DFT results

Formula, Case, Functional, Result
"a 3-atom Co cluster on hydroxylated monoclinic HfO2(-111), with 2.3 terminal OH and 2.3 bridging OH per nm²", lowest heaped or upright form, r²SCAN+rVV10, shortest Co-Co distance within the cluster 2.20 Å; shortest distance to a surface O atom 1.88 Å; net Bader charge on the cluster 0.25 e; net Hirshfeld spin moment on the cluster 5.4 μB; adhesion energy against the free cluster frozen in this shape (positive if bound) 3.56 eV
W(CO)6 adsorbed on monolayer WS2 (freestanding), "molecular adsorption, coverage 0.72 nm⁻²", r²SCAN+rVV10, shortest nonbonded distance from adsorbate O to surface S 3.38 Å